LDA gives potassium hexabromoselenate in Fm-3m, #225 (+2% strain along [110], no Poisson relaxation) an E_strained − E_unstrained of 1.092 meV per atom and a longitudinal stress in uniaxial tension (+) or compression (−) of 0.670 GPa.
PET-OMat-S+D3(BJ) (machine-learned potential) gives a 2D sheet of ordered HfS1.5Se0.5 (uniaxially strained in-plane by +1.5%, normal to a shortest lattice vector) an E_strained − E_unstrained of 1.934 meV per atom and a uniaxial stress as force per unit width (positive for tension) of 1.079 N/m.
CHGNet 0.3.0 (machine-learned potential) gives ZnNi2O4 in Fd-3m, #227 ((111)-plane biaxial strain: +2%, cell clamped out of plane) an E_strained − E_unstrained of 3.378 meV per atom and a mean in-plane normal stress in the tension-positive convention of 4.065 GPa.
SevenNet-0 (machine-learned potential) predicts that NiMn2Se4 in Fd-3m, #227 (uniaxially strained by -0.75% along [001]) has an E_strained − E_unstrained of 0.205 meV per atom and a longitudinal stress in uniaxial tension (+) or compression (−) of -0.485 GPa.
MACE-MPA-0 (machine-learned potential) gives EuGeN2 in P3m1, #156 (+2.4% strain along [1-100], no Poisson relaxation) (remark: doubtful: it relaxed to a cell whose proportions differ from the given one's by over 8%) an E_strained − E_unstrained of 3.249 meV per atom and a longitudinal stress in uniaxial tension (+) or compression (−) of 2.531 GPa.
SevenNet-0 (machine-learned potential) gives Pt2NiPdGe2Si2 in Pm, #6 (shear strain of +6.75% between the [100] and [001] directions) an E_strained − E_unstrained of 9.571 meV per atom and a shear stress component of 2.915 GPa.
LDA gives zeta′-Au5Sn ((10-10)-plane biaxial strain: +1.6%, cell clamped out of plane) (remark: doubtful) an E_strained − E_unstrained of 10.36 meV per atom.
SevenNet-0+D3(BJ) (machine-learned potential) gives MgInAlO4 in Imma, #74 (uniaxially strained by +1% along [001]) an E_strained − E_unstrained of 0.482 meV per atom and a longitudinal stress in uniaxial tension (+) or compression (−) of 1.389 GPa.
PBE predicts that RuAl2 in I4/mmm (+0.5% biaxial strain in the (001) plane) has an E_strained − E_unstrained of 0.656 meV per atom and a mean in-plane normal stress in the tension-positive convention of 1.548 GPa.
MACE-MPA-0 (machine-learned potential) gives TaNb2C3 in P-3m1 (+1.6% biaxial strain in the (0001) plane, other dimensions held) an E_strained − E_unstrained of 13.68 meV per atom and a mean in-plane normal stress in the tension-positive convention of 11.57 GPa.
PET-OMat-S (machine-learned potential) gives L10 NiFe in P4/mmm, #123 ((001)-plane biaxial strain: -4.5%, cell clamped out of plane) an E_strained − E_unstrained of 26.38 meV per atom and a mean in-plane normal stress in the tension-positive convention of -8.874 GPa.
PBE gives ordered Si0.5Ge0.5C7 in Imm2, #44 (ε_biax = +1.5% in the (001) plane) an E_strained − E_unstrained of 6.965 meV per atom and a mean in-plane normal stress in the tension-positive convention of 10.78 GPa.
PET-OMat-S (machine-learned potential) predicts that Li3NbS4 in P-43m, #215 (ε_biax = +2.25% in the (001) plane) has an E_strained − E_unstrained of 2.657 meV per atom and a mean in-plane normal stress in the tension-positive convention of 0.634 GPa.
MACE-MPA-0 (machine-learned potential) gives CoCrSi2 in P21, #4 (shear strain of +6.75% between the [001] and [010] directions) an E_strained − E_unstrained of 16.84 meV per atom and a shear stress component of 6.835 GPa.
EAM (force field) predicts that CuAl5 in P-3m1, #164 (-4.5% strain along [0001], no Poisson relaxation) has an E_strained − E_unstrained of 11.23 meV per atom and a longitudinal stress in uniaxial tension (+) or compression (−) of -5.069 GPa.
LDA predicts that Ca2SnSb in Amm2, #38 (ε_biax = +0.8% in the (010) plane) (remark: doubtful) has an E_strained − E_unstrained of 0.875 meV per atom.
PBE predicts that In4PAsSb2 in R3m, #160 (ε_biax = -0.5% in the (0001) plane) has an E_strained − E_unstrained of 0.462 meV per atom and a mean in-plane normal stress in the tension-positive convention of -0.459 GPa.
r²SCAN predicts that ordered PdSe0.75S1.25 in R3, #146 (ε_biax = +1% in the (10-10) plane) has an E_strained − E_unstrained of 0.613 meV per atom and a mean in-plane normal stress in the tension-positive convention of 0.685 GPa.
LDA gives stannite CZTSe (uniaxially strained by -3% along [001]) an E_strained − E_unstrained of 2.957 meV per atom and a longitudinal stress in uniaxial tension (+) or compression (−) of -1.365 GPa.
PET-MAD-S 1.6 (machine-learned potential) gives WC-type niobium nitride (ε_biax = -3% in the (0001) plane) an E_strained − E_unstrained of 36.34 meV per atom and a mean in-plane normal stress in the tension-positive convention of -18.39 GPa.
PBE predicts that SrTiO3 in Imma (-1.6% biaxial strain in the (001) plane) has an E_strained − E_unstrained of 7.025 meV per atom and a mean in-plane normal stress in the tension-positive convention of -5.619 GPa.
PBE predicts that delafossite copper indium oxide (ε_biax = +0.75% in the (0001) plane) has an E_strained − E_unstrained of 0.853 meV per atom and a mean in-plane normal stress in the tension-positive convention of 1.270 GPa.
PET-OMAD-S (machine-learned potential) gives TaWMo2 in P2/m, #10 (ε_biax = -2% in the (001) plane) an E_strained − E_unstrained of 13.48 meV per atom and a mean in-plane normal stress in the tension-positive convention of -6.908 GPa.
PET-OMat-S (machine-learned potential) predicts that a sheet of WMoSe4 (-0.8% biaxial strain in its plane) has an E_strained − E_unstrained of 1.661 meV per atom and an average in-plane stress σ_2D (+ tensile, − compressive) of -1.059 N/m.
r²SCAN+rVV10 predicts that ordered GaTe0.5Se0.5 in P63mc, #186 (ε_biax = -3% in the (0001) plane) has an E_strained − E_unstrained of 17.82 meV per atom and a mean in-plane normal stress in the tension-positive convention of -3.660 GPa.
MACE-MPA-0 (machine-learned potential) predicts that MgCdZn2O4 in P3m1, #156 (ε_biax = +1% in the (11-20) plane) has an E_strained − E_unstrained of 1.348 meV per atom and a mean in-plane normal stress in the tension-positive convention of 1.627 GPa.
PBE predicts that Li2Zn2PAs in R3m, #160 (ε_biax = +2.4% in the (0001) plane) has an E_strained − E_unstrained of 7.404 meV per atom and a mean in-plane normal stress in the tension-positive convention of 2.970 GPa.
SevenNet-0 (machine-learned potential) gives Ti2CoPtSi2 in P21/m, #11 (uniaxially strained by +3.6% along [100]) an E_strained − E_unstrained of 5.525 meV per atom and a longitudinal stress in uniaxial tension (+) or compression (−) of 3.367 GPa.
MACE-MPA-0 (machine-learned potential) gives Hf2ZrTi2N5 in R-3m, #166 (uniaxially strained by -0.75% along [0001]) an E_strained − E_unstrained of 0.570 meV per atom and a longitudinal stress in uniaxial tension (+) or compression (−) of -2.229 GPa.
SevenNet-l3i5+D3(BJ) (machine-learned potential) predicts that germanium carbide in P3m1, #156 (ε_biax = -4.5% in the (0001) plane) has an E_strained − E_unstrained of 77.16 meV per atom and a mean in-plane normal stress in the tension-positive convention of -25.10 GPa.
CHGNet 0.3.0 (machine-learned potential) predicts that Ba4Bi3 in I-43d, #220 (ε_biax = -1.5% in the (111) plane) has an E_strained − E_unstrained of 1.429 meV per atom and a mean in-plane normal stress in the tension-positive convention of -0.319 GPa.
PBEsol predicts that Ba3ZrTi2O9 in P4mm, #99 (uniaxially strained by +1% along [100]) has an E_strained − E_unstrained of 0.877 meV per atom and a longitudinal stress in uniaxial tension (+) or compression (−) of 2.284 GPa.